DFT results

orthorhombic WSe₃ (Pbca, orthorhombic) by DFT (PBE) -> density 5.232 g/cm³, mean distance to the nearest neighbour 2.366 Å, lattice constant a 8.796 Å, lattice constant b 8.810 Å, lattice constant c 13.79 Å, mean distance from the Se site to its first shell of neighbours 2.422 Å
rhombohedral AgZn₃SbO₆ (R3̄c, rhombohedral) by DFT (PBEsol) -> density 6.376 g/cm³, mean distance to the nearest neighbour 1.967 Å, lattice constant a 8.904 Å, lattice constant c 11.87 Å, mean distance from the Ag site to its 11 nearest neighbours 2.599 Å
monoclinic Mo₄SeTe₇ (Pm, monoclinic) by rev-vdW-DF2 -> density 7.575 g/cm³, mean distance to the nearest neighbour 2.684 Å, lattice constant a 6.067 Å, lattice constant b 3.505 Å, lattice constant c 13.98 Å, β of the conventional cell 90.05 °
NiAuCo2In2 (P3m1) by DFT (PBEsol) -> density 11.64 g/cm³, mean distance to the nearest neighbour 2.615 Å, lattice constant a 4.322 Å, lattice constant c 5.321 Å, mean distance from the Co site to its 14 nearest neighbours 2.826 Å
cubic WS₂ (Pa3̄, cubic), at 1 GPa by rev-vdW-DF2 -> density 8.083 g/cm³, mean distance to the nearest neighbour 2.416 Å, shortest distance from W to another atom 2.416 Å; vs measured: WS2 (C7, P63/mmc) at ambient pressure: density 7.5 g/cm³
orthorhombic Mg₆PdSb (Amm2, orthorhombic) by r2SCAN meta-GGA -> density 3.688 g/cm³, mean distance to the nearest neighbour 2.858 Å, lattice constant a 4.870 Å, lattice constant b 6.170 Å, lattice constant c 11.21 Å, mean distance from the Pd site to its 8 nearest neighbours 2.879 Å
orthorhombic MgCdSSe (Pmm2, orthorhombic) by DFT (PBE) -> density 3.900 g/cm³, mean distance to the nearest neighbour 2.535 Å, lattice constant a 4.212 Å, lattice constant b 4.230 Å, lattice constant c 5.920 Å, mean distance from the Cd site to its 4 nearest neighbours 2.623 Å
GdHgPb (P63/mmc) by DFT (PBE) -> density 11.37 g/cm³, mean distance to the nearest neighbour 3.165 Å, lattice constant a 5.207 Å, lattice constant c 7.031 Å, mean distance from the Hg site to its 3 nearest neighbours 3.006 Å